DFT results

1. Li₂BiNbO₆ (space group P4/m): SevenNet-l3i5 (machine-learned potential) bulk modulus 115 GPa
2. TaMo₃N₄ (space group P2/m), uniaxial [001] strain of +0.75%: PET-OMAD-S (machine-learned potential) total energy per atom referenced to zero strain 0.903 meV atom⁻¹, uniaxial stress (tension positive) 3.952 GPa
3. fluorite-type SrCl2 (space group Fm-3m), started as fluorite: DFT-PBEsol heat of formation -2.58 eV per atom; vs expt.: formation enthalpy -2.86 eV/atom (standard enthalpy, from Born-Haber cycle data)
4. WMoN₂ (space group P3m1), under biaxial strain of +1% in the (10-10) plane: DFT-PBE (remark: doubtful) ⟨vF⟩ 3.470 10⁵ m/s
5. ScBiO₂S (space group I4mm): DFT-PBEsol lowest Γ-point phonon frequency excluding acoustic modes (imaginary reported as negative) 53.22 cm-1
6. HfMoV₂S₈ (space group P2/m): DFT (LDA) volume per atom 16.8 Å³ per atom
7. TiTaC₂ (space group P4/mmm), at the lattice parameters of ZrTaC₂: RPBE DOS near EF (about ±0.2 eV) 0.333 states/eV per atom, ⟨vF⟩ 6.377 10⁵ m/s
8. FeGa3 (space group P42/mnm), +2.4% biaxial strain in the (001) plane: PBE0 computed smallest valence-to-conduction band gap at the same k-point 1.969 eV
9. ScInN₂ (space group R-3m), uniaxial [0001] strain of -1.5%: MACE-MPA-0 (machine-learned potential) total energy per atom referenced to zero strain 2.086 meV atom⁻¹, uniaxial stress (tension positive) -3.699 GPa
10. KIn₂CSb (space group P4mm): DFT (LDA) (remark: doubtful) DOS near EF (about ±0.2 eV) 0.308 states/eV per atom
11. GaAlPSb (space group Pmm2): DFT (LDA) transverse wave speed cT in a polycrystalline solid 2.987 km/s, Debye temperature from elastic constants 344.0 K
12. SrPbTi₂O₆ (space group Pmm2), uniaxial [010] strain of +3.6%: DFT-PBE b lattice parameter 7.955 Å, mean distance to the closest neighbouring atom 2.026 Å
13. LaAlO₃ (space group Imma), at a pressure of 4 GPa: DFT-PBEsol computed bandgap energy 3.71 eV; vs expt.: LaAlO3 (phase not stated) at ambient pressure: band gap 5.8 eV
14. V₂W₃ (space group C2/m), uniaxial [001] strain of +1.2%: DFT-PBEsol (remark: doubtful) total energy per atom referenced to zero strain 1.268 meV atom⁻¹
15. Zn₄S₃Se (space group P3m1), under biaxial strain of +2% in the (0001) plane: Stillinger-Weber (force field) volume per atom 21.0 Å³ per atom
16. Pd₂Ag (space group Cmcm), at a pressure of 8 GPa: EAM (force field) volume per atom 14.7 Å³ per atom
17. Sn₂CGe (space group P-6m2): DFT (LDA) (remark: doubtful: the k-mesh, or the interpolation on it, may be too coarse) ⟨vF⟩ 5.146 10⁵ m/s
18. NbTiO₄ (space group P4/mmm), [001] axis strained by +1.6%, remaining dimensions unchanged: DFT-PBEsol mean distance to the closest neighbouring atom 2.120 Å, shortest Nb–neighbor distance in the first coordination shell 2.122 Å, distance from niobium to the furthest atom in its first coordination sphere 2.122 Å
19. In₅AlP₆ (space group Cm), uniaxial [001] strain of -2%: MACE-MPA-0 (machine-learned potential) volume per atom 25.4 Å³ per atom
20. Ge₈SSe₇ (space group Pm), uniaxial [010] strain of +2.4%: HSE06@PBE computed bandgap energy 1.22 eV
21. AuCu3-type LaPb₃, under biaxial strain of +2% in the (001) plane: DFT-r2SCAN DOS near EF (about ±0.2 eV) 0.624 states/eV per atom, average of the two in-plane principal stresses (tension taken as positive) 0.941 GPa
22. Cu₃In₂GaSe₆ (space group P-4m2): SevenNet-0 (machine-learned potential) arithmetic mean of the Voigt and Reuss shear moduli 16.20 GPa, Young's modulus E in the Hill approximation 44.02 GPa, C11 80.57 GPa, C12 31.87 GPa, C13 43.95 GPa, C33 66.22 GPa
23. ScGaAl2N4 (space group Pm), +1.8% shear strain between [001] and [010]: DFT-PBE electron band mass 0.31 m0
24. ScIn₄GaN₆ (space group C2/m), -2.4% biaxial strain parallel to (001), zero out-of-plane strain: DFT-PBEsol (remark: doubtful) hole effective mass (harmonic mean over directions) 0.489 m0